DFT results

compound, system, functional, remark, transition level above valence band of monolayer WS2 (-1/-2) [eV]
S vacancy plus F close to the interface between amorphous HfO₂ and a WS₂ monolayer, "1.5 Å inside the WS₂ monolayer, measured from interface 1", HISS, one site in one model; a metastable level in HSE06; includes a wider rearrangement of the stack; its depth differs with its charge; the same calculation in HSE06 missed its lab check, 1.84